Sc2TaNbO8 in P2
functional: HSE06
calculated VBM–CBM gap: 5.37 eV

tetragonal CaNiSn3 intermetallic in No. 107
functional: PBEsol
single-crystal elastic constant C33: 96.98 GPa
single-crystal elastic constant C44: 10.66 GPa
polarization-averaged intraband plasma energy: 4.223 eV
ħω_p,ab: 4.405 eV
c-axis Drude plasma frequency: 3.833 eV
direction-averaged ρλ: 19.95 10⁻¹⁶ Ω m²

orthorhombic CdPbGeO4 in No. 26, +0.8% biaxial strain parallel to (100)
functional: HSE06
remark: doubtful
calculated VBM–CBM gap: 0.31 eV

rhombohedral scandium nitride Sc3N2 in No. 166
functional: HISS
remark: without LO-TO splitting
maximum zone-center phonon frequency (no LO-TO splitting): 560 cm-1

cubic ZrAuCuAl intermetallic in No. 216, fixed ZrNiCuAl cell
functional: HISS
calculated VBM–CBM gap: 0.00 eV

monoclinic HAlSe2 in No. 8
functional: HSE06
average volume per atom: 20.3 A^3/atom

rhombohedral Mg2Zn3SSe4 in No. 160, +1.6% (10-10) biaxial strain, out-of-plane dimension fixed
functional: PET-OMat-S (machine-learned potential)
lowest optical phonon frequency at Γ (imaginary shown as negative): 36.71 cm-1

cubic AgPdAl2 intermetallic in No. 225
functional: r2SCAN
density of electronic states g(E) within roughly 0.2 eV on either side of the Fermi level: 0.193 states/eV per atom
polarization-averaged intraband plasma energy: 7.704 eV
direction-averaged ρλ: 10.83 10⁻¹⁶ Ω m²